Calculated properties

cubic Ti₄Co₇Ge₆ (Im3̄m), Au_Co (4-fold site), doped with 14.3% gold | DFT (r2SCAN) | mean density of states in a window of roughly ±0.4 eV centred on E_F: 0.604 states/eV per atom | spin polarization near the Fermi level: 25.20 % | total spin magnetic moment of the cell: 5.051 Bohr magnetons | highest spin moment of any atom: 1.151 Bohr magnetons
jacutingaite Pt₂HgSe₃, neutral V_Hg, supercell of 36 atoms | DFT (LDA) | mean density of states in a window of roughly ±0.4 eV centred on E_F: 0.200 states/eV per atom
eta2-AlCu, neutral Cu_Al (next to 5 Al and 6 Cu), supercell of 30 atoms | DFT-PBE | mean density of states in a window of roughly ±0.4 eV centred on E_F: 0.221 states/eV per atom
rhombohedral ordered Hf₀.₂Ti₀.₈N (R3̄m), O_N (site 2 of 3), 1 of 20 replaced | DFT-PBEsol | mean density of states in a window of roughly ±0.4 eV centred on E_F: 0.384 states/eV per atom
Ta₃CrTe₃Se₅, 2D sheet | DFT (r2SCAN) | mean density of states in a window of roughly ±0.4 eV centred on E_F: 0.312 states/eV per atom | spin polarization near the Fermi level: 15.88 % | highest spin moment of any atom: 2.127 Bohr magnetons
trigonal NbSi₂C₃ (P3m1), neutral V_Si (site 1 of 2), supercell of 24 atoms | MS2 (remark: doubtful) | mean density of states in a window of roughly ±0.4 eV centred on E_F: 0.380 states/eV per atom
trigonal HfZrTiN₃ (P3m1) | PBE+rVV10L+U | mean density of states in a window of roughly ±0.4 eV centred on E_F: 0.338 states/eV per atom
trigonal Hf₃CN₂ (P3̄m1) | DFT-PBEsol | mean density of states in a window of roughly ±0.4 eV centred on E_F: 0.242 states/eV per atom
InGaTe2 (R-3m), neutral Ga-on-Te antisite, 28-atom cell | DFT-PBEsol | mean density of states in a window of roughly ±0.4 eV centred on E_F: 0.354 states/eV per atom
orthorhombic ordered LaMg₁.₅Cd₂.₅ (Amm2) | DFT-PBEsol | mean density of states in a window of roughly ±0.4 eV centred on E_F: 0.703 states/eV per atom
cubic Ni₄Al₃Sn (Im3̄m), neutral Al_Ni, supercell of 32 atoms | DFT (r2SCAN) | mean density of states in a window of roughly ±0.4 eV centred on E_F: 0.287 states/eV per atom
trigonal Ni₂In₃ (P3̄m1), Sn_In (6-fold site), 1 of 18 replaced | DFT-PBE | mean density of states in a window of roughly ±0.4 eV centred on E_F: 0.350 states/eV per atom
tetragonal RuCo₅Al₆ (P4/mmm), Ir_Co (site 1 of 3), 1 of 10 replaced | DFT (LDA) | mean density of states in a window of roughly ±0.4 eV centred on E_F: 0.426 states/eV per atom
L12 PtAu3 (Pm-3m) | DFT (LDA) (remark: doubtful) | mean density of states in a window of roughly ±0.4 eV centred on E_F: 0.428 states/eV per atom
Ga2NAs (R3m), S substituting for N, 1 in 7 | DFT-PBEsol | mean density of states in a window of roughly ±0.4 eV centred on E_F: 0.138 states/eV per atom
rhombohedral RuCu₄Al₁₀ (R3̄m), Cd_Al (site 5 of 5), doped with 10% cadmium | DFT-PBE | mean density of states in a window of roughly ±0.4 eV centred on E_F: 0.343 states/eV per atom
rhombohedral Na₃W₅ (R32) | PBE+rVV10L | mean density of states in a window of roughly ±0.4 eV centred on E_F: 0.904 states/eV per atom
monoclinic ordered Si₀.₅Ge₀.₅ (C2/c), neutral V_Si, supercell of 32 atoms | DFT (r2SCAN) | mean density of states in a window of roughly ±0.4 eV centred on E_F: 0.172 states/eV per atom
TaNbMo2Ir4Si4 (Pm) | DFT (r2SCAN) | mean density of states in a window of roughly ±0.4 eV centred on E_F: 0.378 states/eV per atom | spin polarization near the Fermi level: 2.69 % | highest spin moment of any atom: 0.695 Bohr magnetons
rhombohedral TaCu (R3̄m), neutral Hᵢ, supercell of 32 atoms | AM05 | mean density of states in a window of roughly ±0.4 eV centred on E_F: 0.718 states/eV per atom
bcc Rb | rev-vdW-DF2 | mean density of states in a window of roughly ±0.4 eV centred on E_F: 0.919 states/eV per atom
orthorhombic Ag₃In (Cmmm), +0.5% biaxial strain in the (110) plane | DFT-PBE | mean density of states in a window of roughly ±0.4 eV centred on E_F: 0.290 states/eV per atom
tetragonal BaFe₂As₂ (I4/mmm) | revPBE (remark: doubtful) | mean density of states in a window of roughly ±0.4 eV centred on E_F: 0.792 states/eV per atom
NbNiSi (F-43m) | DFT-PBE (remark: doubtful) | mean density of states in a window of roughly ±0.4 eV centred on E_F: 0.847 states/eV per atom
monoclinic SnPbSi₂CGe₃ (Pm) | DFT (r2SCAN) | mean density of states in a window of roughly ±0.4 eV centred on E_F: 0.120 states/eV per atom | mixing energy relative to SnSi₃CGe₃ and SnPb₃CGe₃ in the Amm2 structure: 33.69 meV atom⁻¹
rhombohedral PtTe (R3̄m), In_Pt, 1 of 14 replaced | DFT-PBE | mean density of states in a window of roughly ±0.4 eV centred on E_F: 0.462 states/eV per atom
rhombohedral Sb, Ge_Sb, 1 of 32 replaced | rSCAN (remark: doubtful) | mean density of states in a window of roughly ±0.4 eV centred on E_F: 0.150 states/eV per atom
orthorhombic TaCuAl₂ (Fmmm) | WC (remark: doubtful) | mean density of states in a window of roughly ±0.4 eV centred on E_F: 0.960 states/eV per atom
rhombohedral Ag (R3̄m) | DFT-PBEsol | mean density of states in a window of roughly ±0.4 eV centred on E_F: 0.270 states/eV per atom
cubic ordered Ta₀.₅Nb₀.₅Co₂ (F4̄3m) | DFT (LDA) | mean density of states in a window of roughly ±0.4 eV centred on E_F: 1.474 states/eV per atom | highest spin moment of any atom: 0.017 Bohr magnetons
monoclinic CoNi₃Si₈ (C2/m), neutral V_Ni (site 1 of 2), supercell of 36 atoms | DFT (LDA) | mean density of states in a window of roughly ±0.4 eV centred on E_F: 0.268 states/eV per atom
trigonal TiTa₂NbCo₈ (P3m1) | DFT (r2SCAN) (remark: doubtful) | mean density of states in a window of roughly ±0.4 eV centred on E_F: 1.256 states/eV per atom | spin polarization near the Fermi level: -19.79 % | highest spin moment of any atom: 1.531 Bohr magnetons